## gas-phase dissociation Rh(MeCp)(CO)2 → Rh(CO)2 + MeCp
ωB97M-V//ωB97X-D3(BJ) results
remark: not checked against measurements
bond dissociation energy at 0 K: 3.69 eV

## gaseous Co(NH2NH)Cl
PBE0-D3(BJ)//ωB97X-D3(BJ) results
energy of the doublet relative to the quartet: 40.7 kJ/mol

## reaction AlH(NH2)2(g) + e⁻ → Al(NH2)2⁻(g) + H(g)
B2GP-PLYP-D3(BJ)//ωB97X-D3(BJ) results
remark: not checked against measurements
thermochemical threshold energy at 0 K: 2.69 eV

## single Cu adatom on Si(100)-(2×1):Cl (1 Cl per Si dimer atom), without surface reaction
GGA-PBEsol results
remark: the same calculation in r2SCAN+rVV10 missed its lab check; an atom lies within the surface
binding energy against the free atom (positive if bound): 2.50 eV

## bare (0001) β-Si3N4, surface N atom (bonded to N and Si; 0.6 Å above the adsorbate-free surface's top heavy atom) beside reacted O3 (split into O (on Si) and O2 (on N and Si)), coverage 0.67 × 10¹⁴ cm⁻²
r²SCAN on r²SCAN+rVV10 geometries results
remark: the surface is metastable, as it has a lower form; other products may be lower
Bader charge of N (ground state): -0.65 e

## hexagonal Ru in No. 194, Ta replacing Ru at the coherent twin interface with (10-12) twin plane
r²SCAN results
remark: not checked against measurements
segregation energy (on the tighter site in the fault plane, negative if bound): 0.092 eV
segregation energy (on the lowest site near the fault, negative if bound): -0.542 eV

## wurtzite GaN in P63mc, vacancy of Ga next to interstitial H, in its lowest form at each charge
HSE results
remark: not checked against measurements
relaxation volume (charge -2, Fermi level at the valence band top): 2.5 Å³
relaxation volume (charge -2, Fermi level at the conduction band bottom): -9.7 Å³
slope of the formation energy with tensile biaxial strain in the (001) plane (charge -2, Fermi level at the valence band top): 1 meV/%
slope of the formation energy with tensile strain under uniaxial stress along [100] (charge -2, Fermi level at the valence band top, minimum over orientations): -12 meV/%
slope of the formation energy with tensile strain under uniaxial stress along [100] (charge -2, Fermi level at the valence band top, maximum over orientations): 6 meV/%

## zinc-blende GaP in F-43m, Hf on Ga's site
r²SCAN with HSE06 band edges results
remark: this method missed its lab check
highest stable charge: 1 e
lowest stable charge: -1 e

## the reaction HN(CH3)2* → N(CH3)2* + H* on N/Ti-terminated TiN(100)
r²SCAN+rVV10//rev-vdW-DF2 results
remark: not checked against measurements
reaction energy (each species adsorbed separately): 0.45 eV

## gaseous In(SH)3, name: tris(sulfanyl)indium
ωB97X-D3(BJ) results
zero-point energy: 0.767 eV
lowest harmonic wavenumber: 81 cm-1
highest harmonic wavenumber: 2754 cm-1

## a-InGaZnO4 cooled at a rate of 270 × 10¹² K/s, In atom (bonded to 5 O; to 6 O without the defect; 2.36 Å from the defect) at an O vacancy (charge +2; the missing O was bonded to 2 In and 2 Zn; nearest metals In at 2.4 Å, Zn at 2.4 Å, In at 2.4 Å, Zn at 2.5 Å and Zn at 3.2 Å)
r²SCAN results
remark: such values missed their lab check, which had only other elements; a learned potential made the glass
quadrupole coupling C_Q of ¹¹⁵In: -289 MHz
field-gradient asymmetry η: 0.48

## CN overlayer on NiSi(010) (mixed Ni/Si termination, b < a < c), slab area 1.16 × 10⁻¹⁴ cm² per cell
rev-vdW-DF2 results
work function (0.9 per nm²): 5.10 eV
mean Bader charge per adsorbate (0.9 per nm²): -0.95 e
work function (5.2 per nm²): 5.47 eV
mean Bader charge per adsorbate (5.2 per nm²): -0.92 e
work function (6.9 per nm²): 5.54 eV
mean Bader charge per adsorbate (6.9 per nm²): -0.89 e

## bare α-Al2O3(0001), surface Al atom (bonded to 3 O, and to N of the adsorbate; 0.3 Å above the adsorbate-free surface's top heavy atom; one of 2 alike) beside reacted ZrCp(NMe2)3 (split into C6H18N3Zr (on Al and O) and C5H5 (on Al)), coverage 0.73 per nm²
r²SCAN ΔSCF on r²SCAN+rVV10 geometries results
remark: its lab check passed, but had no case like this; its calibration, in a metal, may not carry over; other products may be lower
core-level Al 2p3/2 binding energy (from the vacuum level of the adsorbate-free surface, calibrated to one measured line): 78.17 eV

## amorphous SiO2 with 4.1 OH per nm², reaction Ru(C6H6)(chd) → Ru(C6H6)* + chd (Ru(C6H6)(chd) = (benzene)(1,3-cyclohexadiene)ruthenium) at a full inhibitor layer of acetic acid (bound by AcOH + OH* → C2H3O2* + H2O; 3.4 per nm²), less one molecule per cell,, 1.45 nm² cell, gas at 10 Pa
transition-state theory on r²SCAN+rVV10 results
remark: not checked against measurements; from a constrained structure, not a true saddle; one patch of a glass that a learned potential made; the constraint may raise the top; the slab has a lower form; the true top may be higher; with estimated vibrations
log10 of the net rate per site in s⁻¹, ignoring competing reactions (150 °C): -29.3
log10 of the net rate per site in s⁻¹, ignoring competing reactions (250 °C): -23.9
log10 of the net rate per site in s⁻¹, ignoring competing reactions (350 °C): -20.3

## gaseous Al(NEtMe2), name: (ethyldimethylamine)aluminium
PBE0-D3(BJ)//ωB97X-D3(BJ) results
remark: not checked against measurements
vertical ionization energy: 4.74 eV
adiabatic ionization energy: 4.69 eV

## free-standing Hf0.5Zr0.5O2 slab (parent phase: polar orthorhombic Pca21, orientation: (001), cation layers: 6), c as the polar axis, Hf layers alternating with Zr layers, 26 Å² surface cell with 4 H2O added to each side and 1 H⁺ removed from the positive side and placed on the negative side
r²SCAN+rVV10 results
remark: not checked against measurements
polar displacement in the film's middle as a share of the bulk's (along the bulk's direction): 108 %
polar displacement of the cations relative to the anions in the film's middle (in-plane magnitude): 0.006 Å
polar displacement of the cations relative to the anions in the film's middle (toward the positive face): 0.313 Å

## gaseous Hf(MeCp)(NMe2), name: (dimethylamido)(methylcyclopentadienyl)hafnium
r²SCAN-D4//ωB97X-D3(BJ) results
remark: not checked against measurements
anion vertical detachment energy: 0.36 eV

## 4H-SiC(0001), with one H on each top Si atom, after replacing 6.1 H per nm² by F, reaction H(surface) + 1/2 F2(g) → F(surface) + 1/2 H2(g), periodic surface cell, 0.98 nm² in area
HSE06//r²SCAN+rVV10 results
remark: r2SCAN+rVV10 missed its lab check on metals; on the hexagonally stacked one of this polytype's two terraces
mean reaction energy (from zero up to this coverage): -4.05 eV

## zinc-blende CdTe, As–H complex (As_Te–H_i), charge 0, C3v symmetry, local vibrational mode: the 2nd highest of 3, a bend or wag of H across its bond to As, 2-fold degenerate
r²SCAN results
isotope shift of the harmonic wavenumber (D in place of the defect's H): -118.7 cm-1
harmonic H/D wavenumber ratio (D in place of the defect's H): 1.387

## SiO2 on (001)-oriented Si0.75Ge0.25 strained to match the silicon lattice, O atom (bonded to 2 Si at 1.61 to 1.67 Å with an angle of 130°; 3.5 Å from the defect's centre; 1.3 Å into the amorphous SiO2 from the interface) at an O vacancy with added F (charge 0; spin moment 1 μB; 3.8 Å into the amorphous SiO2 from the interface) in a stack
HSE06 ΔSCF results
remark: atoms' shifts narrowly missed their lab check; one small model of the interface; the alloy is an ordered stand-in; the mean of any spin-split line
core-level O 1s binding-energy shift (relative to the mean line inside the amorphous SiO2 without the defect): -1.08 eV

## non-crystalline SiO2 with 1 mol of OH per 6 mol of Si (simulation cell Si36O75H6), reaction Si-OH + NH3 → Si-NH2 + H2O of one molecule with one Si-OH bond, at one 1.61 Å bond picked for a low transition state, with the attacked Si bonded to 4 O, and the leaving O to 1 H and 1 Si at an angle of 131° to the bond, with the molecule beside it, before it reacts
r²SCAN+rVV10 results
remark: the glass is a bond-switching model
Bader charge of the attacked Si: 3.25 e
Bader charge of the leaving O: -1.49 e
Bader charge of the molecule's N: -1.18 e
Bader charge of the transferred H: 0.40 e

## elementary step HCl_ad → Cl_ad + H_ad on the Rh(111) surface in the presence of 7.9 coadsorbed CO per nm², slab area 1.01 × 10⁻¹⁴ cm² per cell
harmonic transition-state theory on optB88-vdW//rev-vdW-DF2 results
remark: the same calculation in rev-vdW-DF2 missed its lab check on clean surfaces' barriers
log10 of the forward rate constant in s⁻¹ (200 °C): 11.8
log10 of the forward rate constant in s⁻¹ (300 °C): 12.0
log10 of the forward rate constant in s⁻¹ (400 °C): 12.2
log10 of the backward rate constant in s⁻¹ (300 °C, per site at unit coverages): 5.5

## free pair of neutral sulfur and calcium atoms, lowest-energy state found, with respect to the isolated atoms
scalar-relativistic ωB97M-V results
remark: not checked against measurements
interaction energy (1.6 Å apart): 5.715 eV
interaction energy (1.8 Å apart): 0.157 eV
interaction energy (2 Å apart): -2.460 eV

## gaseous ZrF4(C2H4)
PBE0-D3(BJ) results
dipole moment: 2.80 D
HOMO energy: -9.18 eV
calculated HOMO-LUMO gap: 7.68 eV
zero-point energy: 160.8 kJ/mol
standard entropy at 298 K: 424 J/(mol K)
harmonic wavenumber of the strongest infrared band: 661 cm-1